Simulation summary

hexagonal SnReS4 (space group P-6m2) was studied in r²SCAN+rVV10, where its electronic density of states near the Fermi level (within about 0.2 eV) equals 0.348 states/eV per atom. Within PBEsol, tetragonal CuGaSe2 (space group P4/mmm) (+1.5% uniaxial strain parallel to [001]) is found to have an electronic density of states near the Fermi level (within about 0.2 eV) of 0.407 states/eV per atom, an average Fermi velocity of 7.556 10⁵ m/s and an E_strain of 1.540 meV per atom. hexagonal close-packed Tc was studied in PBEsol, where its electronic density of states near the Fermi level (within about 0.2 eV) equals 1.021 states/eV per atom, its average Fermi velocity equals 5.323 10⁵ m/s, its orientationally averaged unscreened plasma frequency equals 8.329 eV, its ab-plane unscreened plasma frequency equals 7.731 eV, its Drude ħω_p (c-axis component) equals 9.412 eV and its ρ0λ averaged over transport directions equals 4.785 10⁻¹⁶ Ω m². Within PBEsol, ZrW2MoN4 (space group P3m1) (+3% uniaxial strain along [11-20], other dimensions held) is found to have an electronic density of states near the Fermi level (within about 0.2 eV) of 0.388 states/eV per atom, an E_strain of 15.67 meV per atom and a uniaxial tensile stress (negative in compression) of 15.74 GPa. orthorhombic TaMo (space group Cmmm) was studied in LAK, where its electronic density of states near the Fermi level (within about 0.2 eV) equals 0.756 states/eV per atom and its average Fermi velocity equals 6.165 10⁵ m/s. PbGe7 (space group P3m1) (+2.4% uniaxial strain along [1-100]) was studied in r2SCAN, where its electronic density of states near the Fermi level (within about 0.2 eV) equals 0.115 states/eV per atom. tetragonal Pt2CuIn (space group P4/mmm) was studied in TPSS, where its electronic density of states near the Fermi level (within about 0.2 eV) equals 0.260 states/eV per atom and its average Fermi velocity equals 6.282 10⁵ m/s. Within PBEsol, D022 NbGa3 (5 GPa) is found to have an electronic density of states near the Fermi level (within about 0.2 eV) of 0.153 states/eV per atom and an average Fermi velocity of 3.673 10⁵ m/s.